Calculated properties

Q: What does G0W0@ωB97X-D3(BJ)//ωB97X-D3(BJ) give for gaseous BCl2(hfac) (name: dichloro(hexafluoroacetylacetonato)borane) (remark: not checked against measurements)?
A: The ionisation energy of occupied level 30, counted from the highest, degenerate levels grouped is 35.3 eV and the ionisation energy of occupied level 31, counted from the highest, degenerate levels grouped is 39.2 eV.